* Sr3Al2Sb4 (C2/m): HSE06 bandgap calculated with spin–orbit coupling (SOC) 0.00 eV
* Y2ZnGa5 (I4mm): r2SCAN ratio of absorption cross-section to particle volume for a small sphere suspended in water at wavelengths of 400 to 700 nm 9.8 μm²/μm³, ratio of absorption cross-section to particle volume for a small sphere suspended in water at wavelengths of 700 to 1350 nm 2.9 μm²/μm³
* Cs2Ag2PuSe4 (C2/m): r2SCAN+rVV10 mean atomic volume 29 Å³ per atom
* Y2Zn5Sn (Cmcm): r2SCAN resistivity–mean free path product along the worst axis 63.0 ×10⁻¹⁶ Ω m²